compound	symmetry	system	method	remark	E_surf [J/m2]	experiment
TaMoO4	P21/c	(001) surface, 7.4 Å film	DFT (PBE)	-	1.15	-
monoclinic Cu2GeS3	Cc	(010) surface, 5.6 Å film	DFT (PBEsol)	-	0.47	-
Hf2Ti2CN(0 1 0) slab	Cmmm, orthorhombic	thickness t = 7.6 Å	DFT (PBE)	-	2.43	-
B1 InN(1 1 0) slab	-	thickness t = 9.8 Å	MACE-MPA-0 (machine-learned potential)	-	1.46	-
TiTaRu2	Fm-3m	(110) surface, 8.8 Å film	SevenNet-l3i5 (machine-learned potential)	-	1.61	-
NiSi2(1 1 1) slab	Fm-3m, cubic	thickness t = 12.4 Å	MACE-MPA-0 (machine-learned potential)	-	1.14	-
Mn3Ir(0001) slab	P63/mmc, hexagonal	thickness t = 8.0 Å	MACE-MPA-0 (machine-learned potential)	-	2.31	-
In2AsSb	Pmn21	(100) surface, 4.5 Å film	DFT (PBE)	-	0.31	-
GaAl2N3(11-20) slab	P-3m1, trigonal	thickness t = 4.4 Å	DFT (PBEsol)	-	3.14	-
trigonal Te(0001) slab	-	thickness t = 13.9 Å	r²SCAN+rVV10	doubtful: it includes the strain energy of another functional's geometry	0.63	-
ZrWC2(11-20) slab	P-6m2, hexagonal	thickness t = 4.6 Å	DFT (PBEsol)	-	2.78	-
rutile MgF2(1 0 0) slab	P42/mnm, tetragonal	thickness t = 11.6 Å	DFT-LDA	doubtful: it includes the strain energy of another functional's geometry	0.95	-
TiNbGe4(0 1 0) slab	Amm2, orthorhombic	thickness t = 7.4 Å	DFT (PBE)	-	1.28	-
PdAgCuIn	P3m1	(11-20) surface, 9.1 Å film	DFT (PBE)	-	0.64	-
polar orthorhombic HfO2(1 0 0) slab	Pca21, orthorhombic	thickness t = 10.4 Å	DFT (PBEsol)	-	1.59	-
PbCdSSe(11-20) slab	R3m, rhombohedral	thickness t = 6.1 Å	DFT (PBEsol)	-	0.41	-
BaFe2PAs(1 0 0) slab	I4mm, tetragonal	thickness t = 7.7 Å	PET-OMat-S (machine-learned potential)	-	1.08	-
TiNbCN(11-20) slab	P3m1, trigonal	thickness t = 8.9 Å	DFT (PBE)	doubtful: it includes the strain energy of another functional's geometry	2.39	-
In	I4/mmm	(101) surface, 10.8 Å film	DFT (PBEsol)	-	0.41	In (I4/mmm): mean surface energy = 0.63 J/m² (generally measured just below melting point)
TiTaGe2Si2(1 1 0) slab	F222, orthorhombic	thickness t = 6.3 Å	DFT (PBEsol)	-	1.97	-
ZnLa2P2Te	P-6m2	(11-20) surface, 4.6 Å film	PET-OMat-S+D3(BJ) (machine-learned potential)	-	0.67	-
ordered W0.6Mo0.4(1 0 0) slab	C2/m, monoclinic	thickness t = 13.0 Å	PET-OMat-S (machine-learned potential)	-	3.40	-
ordered In0.5Al0.5Sb(11-20) slab	P3m1, trigonal	thickness t = 4.5 Å	PET-MAD-S 1.6 (machine-learned potential)	-	0.43	-
PtNiGeSi	P21/m	(010) surface, 5.4 Å film	MACE-MPA-0 (machine-learned potential)	-	1.32	-